Computed values

Q: What does SevenNet-0 (machine-learned potential) give for Co2Fe2N (P4/mmm)?
A: The formation energy is -0.03 eV/atom.

Task: estimate the optB88-vdW result for Sn2TeSe (P4/mmm).
Answer: formation energy -0.38 eV/atom

Task: estimate the PET-OMAD-S (machine-learned potential) result for chalcopyrite AlAgSe2 (I-42d).
Answer: formation energy -0.57 eV/atom

Task: estimate the PET-MAD-S 1.6 (machine-learned potential) result for PdPtTe2Se2 (P2/m) ((1,1) superlattice).
Answer: formation energy -0.40 eV/atom

Task: estimate the MACE-MPA-0+D3(BJ) (machine-learned potential) result for an isolated sheet of Ga2TeSe.
Answer: formation energy -0.37 eV/atom

Q: What does rSCAN give for LaTeF (P63mc)?
A: The formation energy is -2.88 eV/atom.

Q: What does PET-OMat-S+D3(BJ) (machine-learned potential) give for a sheet of WSeTe?
A: The formation energy is -0.17 eV/atom.

Q: What does GGA-PBEsol give for BiAg2Li4Sb (P-4m2) ((2,2) superlattice)?
A: The formation energy is -0.42 eV/atom.

Task: estimate the GGA-PBE result for NbTaLi2O6 (R3).
Answer: formation energy -2.65 eV/atom

Q: What does MACE-MPA-0 (machine-learned potential) give for Ti2ZrHfN4 (P2/m) ((2,2) superlattice)?
A: The formation energy is -1.74 eV/atom.

Task: estimate the r²SCAN result for GaInAg2Se4 (I-4) ((3,3) superlattice).
Answer: formation energy -0.54 eV/atom

Q: What does DFT-LDA give for InAlCd2Cu2Mn2 (P4mm) ((2,2) superlattice) (remark: doubtful: it includes the strain energy of another functional's geometry)?
A: The formation energy is 0.14 eV/atom.

Task: estimate the r²SCAN result for MoO3 (P4/nmm).
Answer: formation energy -2.04 eV/atom
When MoO3 (orthorhombic, Pnma) is measured, the formation enthalpy is -745 kJ/mol (298 K).

Q: What does r²SCAN give for Cu2YSiGe (I4mm) (remark: doubtful: it includes the strain energy of another functional's geometry)?
A: The formation energy is -0.60 eV/atom.

Q: What does r2SCAN+rVV10 give for Pd2SiGe (P21/c) ((2,2) superlattice) (remark: doubtful: it includes the strain energy of another functional's geometry)?
A: The formation energy is -0.47 eV/atom.

Q: What does PET-OMat-S (machine-learned potential) give for Au2RbCsTe2 (Pmm2) ((1,1) superlattice) (remark: doubtful: it relaxed to a cell whose proportions differ from the given one's by over 8%)?
A: The formation energy is -0.72 eV/atom.

Q: What does PBE+D3(BJ) give for an isolated sheet of Al2SeS?
A: The formation energy is -0.73 eV/atom.

Task: estimate the PET-OMat-S (machine-learned potential) result for TmFe2Si2 (I4/mmm).
Answer: formation energy -0.69 eV/atom

Task: estimate the GGA-PBE result for Co2FeMn (Immm).
Answer: formation energy 0.06 eV/atom

Task: estimate the GGA-PBEsol result for ZnMgCd2Te4 (I-4) ((1,1) superlattice).
Answer: formation energy -0.49 eV/atom

Task: estimate the MS2 result for LiNaAs2Se4 (Cm) ((1,1) superlattice) (remark: doubtful: it includes the strain energy of another functional's geometry).
Answer: formation energy -0.56 eV/atom

Q: What does PBE+D3(BJ) give for a sheet of ZrTe2?
A: The formation energy is -0.73 eV/atom.

Task: estimate the optB88-vdW result for Y6AlGaC2 (Fm-3m) (1 + 1 superlattice).
Answer: formation energy -0.55 eV/atom

Task: estimate the GGA-PBE result for ZnHgCdSe3 (P3m1).
Answer: formation energy -0.50 eV/atom